Calculated properties

r2SCAN predicts that CoAl2 in Fd-3m, no. 227 has a theoretical density of 4.79 g/cc, a signed distance to the hull of all other phases (positive above) of 45 meV/atom, an energy of cohesion of 4.36 eV per atom and a DOS at E_F of 0.50 per eV per atom.

QSGW with the vertex predicts that YMoN3 in C2/c, no. 15 has a QP energy gap at the vertex-corrected QSGW level of 3.40 eV and a lowest direct QP bandgap (QSGW incl. vertex correction) of 3.58 eV.

r²SCANh predicts that BaGaN in Cmcm, no. 63 has a volume of 22.6 Å^3/atom.

HSE06 predicts that Li2Ba2CeO5 in C2/m, no. 12 has a calculated electronic band gap of 4.22 eV.

r2SCAN gives Hf2ZnN in Cmcm, no. 63 an equilibrium crystal shape (ECS) elongation of 1.02, a flatness of the Wulff polyhedron of 1.13, a fractional area of the dominant set of symmetry-equivalent faces on the Wulff polyhedron of 29 %, a weighted surface energy of the Wulff shape of 1.859 J m⁻², a formation energy of a 5 nm nanoparticle of -0.869 eV per atom and a Wadell sphericity of the Wulff polyhedron of 0.93.

r²SCAN+D4 predicts that bismuthyl nitrate (BiO(NO3)) in Pcca, no. 54 has a heat of formation of -0.79 eV per atom.

r2SCAN predicts that the (001) surface of Na2HgO2 in I4/mmm has a surface energy σ of 0.40 J m⁻².

r²SCAN+U gives a neutral vacancy on the Ti sublattice in ferropseudobrookite (iron dititanate) (Ti-rich conditions) an energy of formation of 7.35 eV.

r²SCAN+rVV10 predicts that Y3InO6 in Ia-3, no. 206 has a heat of formation of -3.39 eV per atom.

r²SCANh gives RbAg7B24O40 in P1, no. 1 a calculated electronic band gap of 3.78 eV.

HSE06 gives Cu2MgSiTe3S in Cm, no. 8 a calculated minimum direct band gap of 1.78 eV, a theoretical density of 4.85 g/cc and a signed distance to the hull of all other phases (positive above) of 51 meV/atom.

PBEsol gives ZrCo2Si2 in I4/mmm, no. 139 a volume of 13.1 Å^3/atom.